Computed values

Co$_4$Pt$_2$Ni$_2$Al$_3$Si (space group Fmm2); PBEsol; avg. distance from Al to its 8 NNs 2.390 angstrom